O2 dissociation (O2* → 2 O*) on Ir(211) with 1.6 preadsorbed acac ligands per nm², 1.82 nm² cell, acac: acetylacetonate; r²SCAN+rVV10//rev-vdW-DF2 (remark: the same calculation in rev-vdW-DF2 missed its lab check on clean surfaces' barriers; the layer has a lower arrangement that the search missed; the search may have missed a lower arrangement of the layer; no saddle was found on the path); ΔE from the separately adsorbed products to the top of the proposed path: 2.84 eV; highest energy on the proposed pathway, relative to the vapour-phase reactant: -2.42 eV
the reaction H2O2* → 2 OH* on Mo(110) precovered with 2.3 (Cp) per nm², 1.75 nm² cell; rev-vdW-DF2 (remark: this method missed its lab check on clean surfaces' barriers; no saddle, as the path falls straight to the products; a reactant or product has no intact minimum); ΔE from the separately adsorbed products to the top of the proposed path: 5.12 eV; highest energy on the proposed pathway, relative to the vapour-phase reactant: -0.86 eV
splitting of surface-bound O3 into surface-bound O2 and O on the rhodium (211) surface already carrying 1.7 cyclopentadienyl ligands per square nanometer, A = 1.78 nm²; rev-vdW-DF2 (remark: this method missed its lab check on clean surfaces' barriers; it may split as it lands; the search may have missed a lower arrangement of the layer; no saddle was found on the path); ΔE from the separately adsorbed products to the top of the proposed path: 2.86 eV
O2* dissociation to 2 O* on Ru(0001) + 1.3 hfac/nm², 1.59 nm² cell, hfac: hexafluoroacetylacetonate; r²SCAN+rVV10//rev-vdW-DF2 (remark: the same calculation in rev-vdW-DF2 missed its lab check on clean surfaces' barriers; no saddle was found on the path); ΔE from the separately adsorbed products to the top of the proposed path: 4.34 eV
reaction SiH2I2* → SiH2I* + I* on Si-terminated C54-TiSi2(111) precovered with 3.9 (Cp) per nm², A = 1.82 nm²; optB88-vdW//rev-vdW-DF2 (remark: the same calculation in rev-vdW-DF2 missed its lab check on clean surfaces' barriers; the surface itself rearranges; the layer has a lower arrangement that the search missed; the barrier may be far too high, as the top wasn't joined to the reactant; no saddle, as the path falls straight to the products); ΔE from the separately adsorbed products to the top of the proposed path: 0.94 eV
surface reaction Si3H8_ad → SiH3SiH2SiH2_ad + H_ad on Si-terminated Mo3Si(110) in the presence of 5.9 coadsorbed I per nm², A = 1.35 nm²; RPBE//rev-vdW-DF2 (remark: the barrier may be far too high, as the top wasn't joined to the reactant; getting through the layer probably has a higher barrier; no saddle, as the path falls straight to the products); ΔE from the separately adsorbed products to the top of the proposed path: 0.41 eV; highest energy on the proposed pathway, relative to the vapour-phase reactant: 1.89 eV
the reaction Si2H6* → 2 SiH3* on Si-terminated NiSi2(111) precovered with 5.2 CH2CHCH2 per nm², 1.15 nm² cell; optB88-vdW//rev-vdW-DF2 (remark: the same calculation in rev-vdW-DF2 missed its lab check on clean surfaces' barriers; the surface itself rearranges; the layer has a lower arrangement that the search missed; counts from the reactant's rearranged layer; the search may have missed a lower arrangement of the layer; no saddle, and the path may rise further); ΔE from the separately adsorbed products to the top of the proposed path: 2.67 eV